DFT results

Q: What does r2SCAN meta-GGA give for HfSiSe (P4/nmm)?
A: The ΔH_f is -1.10 eV/atom.

Q: What does rev-vdW-DF2 give for PbZrBr6 (P312)?
A: The ΔH_f is -1.48 eV/atom.

Task: estimate the PET-MAD-S 1.6 (machine-learned potential) result for In2Al5GaAs5N3 (Pm).
Answer: ΔH_f -0.49 eV/atom

Task: estimate the DFT-LDA result for HfSn3Se8 (P2/m) (remark: doubtful: it includes the strain energy of another functional's geometry).
Answer: ΔH_f -0.56 eV/atom

Q: What does GGA-PBEsol give for In3PAs2 (Imm2)?
A: The ΔH_f is -0.21 eV/atom.

Q: What does GGA-PBEsol give for BaMnAu2 (P4/mmm)?
A: The ΔH_f is -0.16 eV/atom.

Task: estimate the GGA-PBE result for ZnCdNi4O8 (F-43m) (remark: doubtful: it includes the strain energy of another functional's geometry).
Answer: ΔH_f -0.89 eV/atom

In the lab, BaWO4 (I41/a) shows a formation enthalpy of -402 kcal/mol (298 K).
Q: What does GGA-PBE give for scheelite-type BaWO4 (I41/a)?
A: The ΔH_f is -2.66 eV/atom.

Task: estimate the PET-OMat-S (machine-learned potential) result for SnSi7C4Ge4 (P3m1).
Answer: ΔH_f 0.35 eV/atom

Q: What does MACE-MPA-0 (machine-learned potential) give for GaBiO3 (R3c)?
A: The ΔH_f is -1.66 eV/atom.

Task: estimate the optB88-vdW result for SnBiSbTe4 (R3m) (remark: doubtful: it includes the strain energy of another functional's geometry).
Answer: ΔH_f -0.21 eV/atom

Task: estimate the PBE+D3(BJ) result for AlInGa4Se3S3 (Cm).
Answer: ΔH_f -0.64 eV/atom